Computed values

ordered Sn0.25Si0.25Ge0.5 [#25], uniaxial [100] strain of -2.4%, laterally clamped / DFT-LDA / calculated E_gap 0.00 eV
ordered Zn0.5Mg0.5Se0.25Te0.75 [#160], uniaxial [11-20] strain of +2% / r²SCAN (remark: without LO-TO splitting) / ω_max(Γ) 289 cm⁻¹